Calculated properties

According to r²SCAN, orthorhombic ordered CaHf<sub>1.5</sub>Zr<sub>0.5</sub>Ir<sub>2</sub> in C222 has a density of 11.11 g/cm³, a mean distance to the nearest neighbour of 2.781 Å, a lattice constant a of 6.307 Å, a lattice constant b of 11.09 Å, a lattice constant c of 6.308 Å and a mean distance from Hf to its 4 nearest neighbours of 2.675 Å.